Calculated properties

## Fe2(CO3)3 in R3
r²SCAN+U results
energy offset ΔE to the next same-spin valence band: 0.00 eV

## tetragonal Fe2Rh5Pd in I4/mmm
r²SCAN results
mean Bader atomic volume of iron: 10.0 Å^3
mean Bader atomic volume of rhodium: 14.9 Å^3
mean Bader atomic volume of palladium: 14.6 Å^3

## orthorhombic Sc2AlB2 in Cmmm
r²SCAN results
ε2 at 3 eV excluding the intraband (Drude) term: 14
ε2 at 5 eV excluding the intraband (Drude) term: 9.3

## trigonal InGaTeO6 in P-31c
r²SCAN results
average Bader charge of In: 2.08 e
average Bader charge of Ga: 2.03 e
average Bader charge of Te: 3.46 e
average Bader charge of O: -1.26 e

## monoclinic Sr2CuAu2 in C2/m
r²SCAN results
ωp: 3.38 eV
rms Fermi velocity ⟨v_F²⟩^(1/2): 4.96 ×10⁵ m/s
product of electrical resistivity ρ and carrier mean free path λ: 25.0 ×10⁻¹⁶ Ω m²
lowest free-carrier plasma energy: 2.92 eV
maximum plasma energy ħω_p: 3.91 eV
product of bulk resistivity and mean free path (ρ0λ) along the optimal axis: 20.8 ×10⁻¹⁶ Ω m²

## trigonal Li3PrAs2 in P-3m1
HSE results
remark: 4f levels left out
calculated minimum direct energy gap: 1.29 eV

## SrYCuTeS2 in Cmcm
r²SCAN+rVV10 results
m*_DOS (electrons): 1.0 mₑ
effective density of states at the conduction band edge at room temperature: 2.6e+19 cm⁻³
energy difference between the first and second conduction bands: 0.31 eV
mh: 0.54 mₑ
hole DOS mass mdh: 1.8 mₑ
valence band effective density of states Nv at room temperature: 6.3e+19 cm⁻³

## triclinic C12H10Eu2O16 in P-1, Eu-151 Moessbauer spectrometry
r²SCAN+rVV10 results
europium isomer shift referenced to EuF3: 1.1 mm/s

## cubic Au3TaSe4 in P-43m
r²SCAN+rVV10 results
elastic tensor component C11: 66.9 GPa
elastic tensor component C12: 19.0 GPa
elastic tensor component C44: 12.6 GPa

## rhombohedral MgI2 (magnesium diiodide) in R-3m
r²SCAN shifted to the HSE06 gap + SOC results
ordinary index no at 589 nm (E ⊥ c): 2.12
index of refraction along c at a wavelength of 589 nm: 2.08

## β-zinc tetraborate
r²SCAN results
incompressibility: 237 GPa

## MgV4O10 in Pm
r²SCAN+U results
electron band mass: 4.80 mₑ

## tetragonal Ba2Pt4AuGa3 in P-4m2
r²SCAN results
Pt–Ga nearest-neighbor distance: 2.52 Å
Pt–Au nearest-neighbor distance: 2.72 Å
Ba–Pt nearest-neighbor distance: 3.39 Å

## Sc4RhZn2In in R-3m
r²SCAN results
average interband ε₂ between 800 and 2500 nm: 31

## monoclinic Au2Se3 (auric selenide) in C2/c
r²SCAN+rVV10 shifted to the HSE06 gap results
refractive index extrapolated to infinite wavelength: 4.60
clamped-ion dielectric permittivity ε(∞): 21.2
index of refraction n for 589 nm light: 3.91
long-wavelength birefringence: 1.425
double refraction for 589 nm light: 1.128
direct absorption onset at α = 1 μm⁻¹: 0.61 eV

## orthorhombic TiBrCl in Pmn21
r²SCAN+U+rVV10 results
effective hole mass parallel to a: 8.1 mₑ
mh* along b: 11 mₑ